- K5NaS3 (P-62m): r²SCAN volume 32.6 Å³/atom
- TlI₃ (I4/mmm, no. 139): PBEsol+D3(BJ) (remark: doubtful) density of states within about 0.2 eV of the Fermi level 0.553 states/eV per atom, mean Fermi velocity 7.502 10⁵ m/s
- ordered MgSe₀.₈Te₀.₂ (I-4m2, no. 119): r²SCAN electron effective mass 0.22 m_e
- rock salt GaP: PBEsol formation energy -0.06 eV/atom [expt.: GaP (zincblende, F-43m): formation enthalpy -100.4 kJ/mol (298.15 K)]